hexagonal GeSb2Te4(10-11) slab (R-3m), slab thickness = 3.7 Å | DFT (PBEsol) (remark: doubtful) | mean density of states in a window of roughly ±0.2 eV centred on EF 0.501 states/eV per atom
As2Se3 (P21/c) | PBE+D3(BJ) | theoretical band gap 0.81 eV; vs measured: band gap 1.85 eV